First-principles data

Calculations on Ru(CH3)2Cl2 + Al(CH3)3 → Ru(CH3)3Cl + Al(CH3)2Cl (gas-phase ligand exchange) with ωB97X-D3(BJ) yield a length of the reacting Ru–Cl bond in the first reactant of 2.22 Å, a Mayer bond order in reactant 1 of the Ru–Cl bond involved in the reaction of 1.02, a Hirshfeld charge of Ru in the first reactant of 0.53 e, a reacting Al-C bond distance in reactant 2 of 1.96 Å, a Mayer bond order (MBO) of the reactive Al–C bond in the second reactant of 1.05 and a Hirshfeld atomic charge q(Al) in the second reactant of 0.59 e. With ωB97X-D3(BJ), we obtain for the product-complex minimum on the gas-phase potential energy surface for the protolysis RuCl2(CO)3 + HI → RuClI(CO)3 + HCl (singlet state) a Ru–Cl distance (bond broken in the reaction) of 2.52 Å, a Mayer bond order of the reaction's scissile Ru–Cl bond of 0.47, a H–I distance (bond broken in the reaction) of 3.63 Å, a Mayer bond order of the reaction's scissile H–I bond of 0.00, a distance between the Ru and I atoms that become bonded in the reaction of 2.66 Å and a MBO of the Ru–I bond that forms in the reaction of 0.94.